Computed values

3C-SiC (F-43m), Ag on C's site, charge +3, no free-carrier scattering, 1e20 defects/cm³ / r²SCAN + T-matrix and Boltzmann transport (remark: this method missed its lab check on dopants that give free carriers; the defect's scattering is probably a little low) / average inverse relaxation time for phonon-defect scattering at 2 THz (force-constant change ΔK only) 0.44 ns⁻¹ / average inverse relaxation time for phonon-defect scattering at 3 THz (force-constant change ΔK only) 6.2 ns⁻¹ / average inverse relaxation time for phonon-defect scattering at 4 THz (force-constant change ΔK only) 460 ns⁻¹ / average inverse relaxation time for phonon-defect scattering at 6 THz (force-constant change ΔK only) 31 ns⁻¹ / average inverse relaxation time for phonon-defect scattering at 8 THz (force-constant change ΔK only) 110 ns⁻¹ / average inverse relaxation time for phonon-defect scattering at 12 THz (force-constant change ΔK only) 120 ns⁻¹